DFT results

ordered GeSe0.75S0.25 (P-1), nitrogen substitutional on sulfur (NS), ordered alloy by r²SCAN+rVV10 → minimum N–Ge interatomic distance in charge state 0 1.87 Å, off-centre displacement of the N atom at charge 0 0.44 Å